cubic Ni4Ca3Ge4 (I-43m) by r2SCAN -> Ni 3d PDOS per atom integrated over occupied states 8.9, nickel 3d band centre (filled states only, Fermi level at zero) -2.22 eV, Ge 4s PDOS per atom integrated over occupied states 1.6, germanium 4s band centre (filled states only, Fermi level at zero) -9.05 eV, Ge 4p PDOS per atom integrated over occupied states 3.5, germanium 4p band centre (filled states only, Fermi level at zero) -3.06 eV
Zr4ZnGaN2 (P-6m2) by r2SCAN -> Zr 4d PDOS per atom integrated over occupied states 2.8, zirconium 4d band centre (filled states only, Fermi level at zero) -2.63 eV, Zn 3d PDOS per atom integrated over occupied states 9.9, zinc 3d band centre (filled states only, Fermi level at zero) -6.87 eV, Ga 4s PDOS per atom integrated over occupied states 1.2, gallium 4s band centre (filled states only, Fermi level at zero) -6.09 eV